compound  case  functional  remark  result
abstraction reaction MoOF4 + SiCl3 → MoOF3 + SiCl3F in the gas phase  -  CCSD(T)//ωB97X-D3(BJ)  the same calculation in ωB97M-V missed its lab check on transition metals' reaction enthalpies  enthalpy of reaction at 298 K -221.2 kJ/mol
HfO2 (amorphous, 6.7 surface OH per nm²)  F atom (bonded to W; accepting an H bond from O; one of 4 alike) of intact adsorbed WF6, coverage 0.84 per nm²  r2SCAN ΔSCF on r2SCAN+rVV10 geometries  its lab check passed, but had no case like this; one small patch, and a learned potential made the glass; partly dissociated, with a bond stretched by over 18%; a bond of the surface opens  F 1s XPS peak position on a binding-energy scale zeroed at the adsorbate-free surface's vacuum level and calibrated with one measured line 689.65 eV